Computed values

When Sn on Hf's site next to interstitial Li in monoclinic HfO2 [P21/c] (net spin 0 μB at charge +1 and 1 μB at charge 0) is calculated with DD-r²SCAN + one-dimensional multiphonon theory with HSE06 coupling (remark: one charge is never the lowest (negative U); from an extrapolated curve; near or past the s-wave limit, so it only shows fast capture; such values missed their lab check badly, and real capture can be far faster), the direct NMP electron capture cross section, 300 K, charge state +1 is 7.7e-13 cm².
When substitutional cobalt on the silicon site (Co_Si) in zinc-blende SiC (net spin 1 μB at charge 0 and 2 μB at charge -1, in a metastable form at charge -1) is calculated with DD-r²SCAN + one-dimensional multiphonon theory with HSE06 coupling (remark: from an extrapolated curve; such values missed their lab check badly, and real capture can be far faster), the direct NMP electron capture cross section, 300 K, charge state 0 is 4.2e-18 cm².
When substitutional cobalt on the indium site (Co_In) in bixbyite In2O3 (on the In site with 6 O neighbours at a mean 2.18 Å, net spin 1 μB at charge +1 and 2 μB at charge 0, in a metastable form at charge 0) is calculated with HSE06 + one-dimensional multiphonon theory (remark: a lower electronic state was found; from an extrapolated curve; other routes probably dominate; depends on where the coupling is taken; such values missed their lab check badly, and real capture can be far faster), the direct NMP electron capture cross section, 300 K, charge state +1 is 5.3e-15 cm², the direct NMP electron capture cross section, 150 K, charge state +1 is 8.5e-15 cm², the direct NMP electron capture cross section, 450 K, charge state +1 is 4.1e-15 cm², the direct multiphonon rate coefficient for electron capture at T = 300 K into the defect with initial charge q = +1 is 1.3e-07 cm³/s and the thermal activation energy of σ_n near 300 K, electron capture at q = +1 is -0.02 eV.
When substitutional tantalum on the aluminum site (Ta_Al) in wurtzite AlN (net spin 2 μB at charge 0 and 3 μB at charge -1) is calculated with HISS + one-dimensional multiphonon theory with HSE06 coupling (remark: the carrier changes its orbital on the way; from an extrapolated curve; such values missed their lab check badly, and real capture can be far faster), the direct NMP electron capture cross section, 300 K, charge state 0 is 5.3e-14 cm².
We ran HSE06 + one-dimensional multiphonon theory on the complex formed by substitutional boron on the silicon site and substitutional carbon on the nitrogen site (B_Si–C_N) in beta-Si3N4 (on the N site with 3 Si neighbours at a mean 1.73 Å, net spin 1 μB at charge +1 and 0 μB at charge 0) (remark: from an extrapolated curve; such values missed their lab check badly, and real capture can be far faster) and found that its direct nonradiative multiphonon hole capture cross section at T = 300 K, initial charge state 0 is 9e-18 cm², its direct nonradiative multiphonon hole capture cross section at T = 150 K, initial charge state 0 is 6.4e-18 cm², its direct nonradiative multiphonon hole capture cross section at T = 450 K, initial charge state 0 is 1.4e-17 cm², its hole capture coefficient C_p at 300 K by direct multiphonon capture, initial charge state 0 is 1e-10 cm³/s and its thermal activation energy of σ_p near 300 K, hole capture by the defect in charge state 0 is 0.03 eV.
When the complex formed by substitutional nitrogen on the oxygen site and the zinc vacancy (N_O–V_Zn) in B4 ZnO (net spin 2 μB at charge +1 and 1 μB at charge 0, in a metastable form at charge +1) is calculated with HSE06 + one-dimensional multiphonon theory (remark: one charge is never the lowest (negative U); other routes probably dominate; such values missed their lab check badly, and real capture can be far faster), the direct NMP electron capture cross section, 300 K, charge state +1 is 1.6e-18 cm², the direct NMP electron capture cross section, 150 K, charge state +1 is 2.7e-19 cm², the direct NMP electron capture cross section, 450 K, charge state +1 is 3.1e-18 cm², the direct multiphonon rate coefficient for electron capture at T = 300 K into the defect with initial charge q = +1 is 3.7e-11 cm³/s and the thermal activation energy of σ_n near 300 K, electron capture at q = +1 is 0.05 eV.
When W on Al's site in alpha-Al2O3 [R-3c] (net spin 2 μB at charge +1 and 3 μB at charge 0) is calculated with r²SCAN + one-dimensional multiphonon theory with HSE06 coupling (remark: a lower state was found; other routes probably dominate; such values missed their lab check badly, and real capture can be far faster), the direct nonradiative multiphonon hole capture cross section at T = 300 K, initial charge state 0 is 7.8e-24 cm².
We ran r²SCAN + one-dimensional multiphonon theory with HSE06 coupling on Ni on Zr's site in monoclinic ZrO2 [P21/c] (net spin 1 μB at charge -1 and 2 μB at charge -2) (remark: the host also self-traps holes; from an extrapolated curve; near or past the s-wave limit, so it only shows fast capture; depends on where the coupling is taken; such values missed their lab check badly, and real capture can be far faster) and found that its direct nonradiative multiphonon hole capture cross section at T = 300 K, initial charge state -2 is 3.5e-14 cm².
We ran HISS + one-dimensional multiphonon theory with HSE06 coupling on substitutional antimony on the gallium site (Sb_Ga) in zinc-blende GaAs [No. 216] (net spin 1 μB at charge +1 and 0 μB at charge 0) (remark: such values missed their lab check badly, and real capture can be far faster) and found that its direct NMP electron capture cross section, 300 K, charge state +1 is 4.7e-15 cm².